With r2SCAN-D4//ωB97X-D3(BJ), we obtain for gaseous CuO(acac) (acac: acetylacetonate) (remark: the singlet is spin-contaminated, so the true gap may be twice this) a ΔE$_{ST}$ (singlet minus triplet) of 27.0 kJ/mol.
Calculations on gaseous CrO(OH)Cl2I with r2SCAN-D4//ωB97X-D3(BJ) (remark: the singlet is spin-contaminated, so the true gap may be twice this; hybrids probably favor this open-shell state too much) yield a ΔE$_{ST}$ (singlet minus triplet) of 0.6 kJ/mol.
Calculations on gaseous Ni(CH3N(CH3)NH)Cl with PW6B95-D3(BJ)//ωB97X-D3(BJ) (remark: a ground state's spin is unsure) yield a ΔE$_{ST}$ (singlet minus triplet) of -0.7 kJ/mol.
With PW6B95-D3(BJ)//ωB97X-D3(BJ), we obtain for gaseous Mo((CH3)3CNH)Br3 (remark: the singlet is spin-contaminated, so the true gap may be twice this) a ΔE$_{ST}$ (singlet minus triplet) of 27.6 kJ/mol.